Calculated properties

Cd₂HgSe₂Te [Cm], P-on-Se substitution (site 3 of 4), substitution level 1/12 by DFT-LDA (remark: doubtful: it includes the strain energy of another functional's geometry) -> substitutional energy 1.38 eV
nine-layer rhombohedral BaRuO₃, La-on-Ba substitution (site 2 of 2), substitution level 1/6 by SOGGA (remark: doubtful: it includes the strain energy of another functional's geometry) -> substitutional energy -0.95 eV
kesterite Cu₂ZnGeS₄, Ta-on-Cu substitution (site 1 of 2), substitution level 1/10 by DFT (r2SCAN) -> substitutional energy 2.26 eV
double perovskite Ba₂MgUO₆, N-on-O substitution, substitution level 1/18 by SevenNet-0+D3(BJ) (machine-learned potential) -> substitutional energy 5.00 eV
Cu₂ZnSiSe₃Te [Cm], Mg-on-Cu substitution, substitution level 1/8 by DFT (PBEsol) (remark: doubtful) -> substitutional energy -0.77 eV
CsCl-type RuSi [Pm-3m], Na substituting for Si, 1 in 16 by r2SCAN+D3(BJ)-ATM -> substitutional energy 1.52 eV
HfFe5 [F-43m], Ni substituting for Fe (16-fold site), 1 in 20 by DFT (PBEsol) -> substitutional energy 0.08 eV
La₈As₃P₃N [R3̄m], S-on-P substitution, substitution level 1/6 by DFT-LDA (remark: doubtful: it includes the strain energy of another functional's geometry) -> substitutional energy -1.70 eV
Sc3ZnAl2 [P4/mmm], Ga substituting for Zn, 1 in 4 by PET-OMat-S (machine-learned potential) -> substitutional energy -0.45 eV
YPdTl [P31m], Au-on-Tl substitution, substitution level 1/9 by DFT (PBEsol) -> substitutional energy -0.32 eV
trirutile ZnTa₂O₆, Nb-on-Zn substitution, substitution level 1/4 by r2SCAN+rVV10 -> substitutional energy 0.03 eV
InGaAlP₃ [Pm], Si-on-Ga substitution (site 1 of 2), substitution level 1/4 by hybrid DFT (HSE06) (remark: doubtful: it includes the strain energy of another functional's geometry) -> substitutional energy 1.79 eV
InGaZnO4 [R3m], Zr substituting for Zn, 1 in 7 by DFT (PBEsol) (remark: doubtful) -> substitutional energy -2.83 eV
BeAg₂SnSe₄ [I4̄2m], Zn-on-Be substitution, substitution level 1/4 by PET-OMAD-S (machine-learned potential) -> substitutional energy 0.18 eV
CdTe, Mo-on-Cd substitution, substitution level 1/16 by SevenNet-l3i5 (machine-learned potential) -> substitutional energy 3.38 eV
Ru₃Sn₇ [Im3̄m], Ag-on-Sn substitution (7-fold site), substitution level 1/28 by mBEEF (remark: doubtful: it includes the strain energy of another functional's geometry) -> substitutional energy 1.72 eV
Mg₅Ag₅Zn₂ [C2/m], Sn-on-Zn substitution, substitution level 1/6 by DFT (r2SCAN) -> substitutional energy -0.11 eV
B11 TiAg, Sn-on-Ag substitution, substitution level 1/16 by DFT-LDA (remark: doubtful: it includes the strain energy of another functional's geometry) -> substitutional energy -0.29 eV
Ac2FeN3 [Immm], O substituting for N (next to 2 Fe), 1 in 18 by hybrid DFT (HSE06) (remark: doubtful: it includes the strain energy of another functional's geometry) -> substitutional energy -3.15 eV
rock salt MgSe, Si-on-Se substitution, substitution level 1/27 by DFT (r2SCAN) (remark: doubtful) -> substitutional energy 5.34 eV
Pt₆CuSb [P4/mmm], Zn-on-Pt substitution (next to 4 Cu and 8 Pt), substitution level 1/24 by DFT (PBEsol) -> substitutional energy -0.84 eV
NiCu₅Al₂ [Fddd], Hg-on-Al substitution, substitution level 1/8 by TM (remark: doubtful: it includes the strain energy of another functional's geometry) -> substitutional energy 1.52 eV
Sr7Ag3 [P63mc], In substituting for Ag, 1 in 12 by optPBE-vdW (remark: doubtful: it includes the strain energy of another functional's geometry) -> substitutional energy -0.05 eV
delafossite PtCoO₂, Re-on-Co substitution, substitution level 1/7 by BEEF-vdW (remark: doubtful: it includes the strain energy of another functional's geometry) -> substitutional energy 1.75 eV
BaCuZnAl [R3m], Ge-on-Al substitution, substitution level 1/8 by N12 (remark: doubtful: it includes the strain energy of another functional's geometry) -> substitutional energy -0.23 eV
WMoCuAl9 [P312], Ga substituting for Al (site 4 of 4), 1 in 27 by DFT (PBEsol) -> substitutional energy 0.20 eV
NaGeSbO₅ [C2/c], Ga-on-Ge substitution, substitution level 1/6 by optB88-vdW (remark: doubtful: it includes the strain energy of another functional's geometry) -> substitutional energy 1.26 eV
Hf4BiAsP2 [P-6m2], Y substituting for Hf (3-fold site), 1 in 16 by r2SCAN+SOC (remark: doubtful: it includes the strain energy of another functional's geometry) -> substitutional energy -0.66 eV
MoN [P6₃/mmc], La-on-Mo substitution (site 1 of 2), substitution level 1/16 by TM (remark: doubtful: it includes the strain energy of another functional's geometry) -> substitutional energy 0.87 eV
Ba₂CuO₃ [Immm], Nb-on-Cu substitution, substitution level 1/5 by vdW-DF3-opt2 (remark: doubtful: it includes the strain energy of another functional's geometry) -> substitutional energy -3.30 eV
Sr2H3NO6 [P-62m], Ca substituting for Sr, 1 in 4 by hybrid DFT (HSE06) (remark: doubtful: it includes the strain energy of another functional's geometry) -> substitutional energy 0.16 eV
MgZn₂SSe₂ [Imm2], Cl-on-Se substitution (next to 4 Zn), substitution level 1/10 by MACE-MPA-0 (machine-learned potential) -> substitutional energy 0.01 eV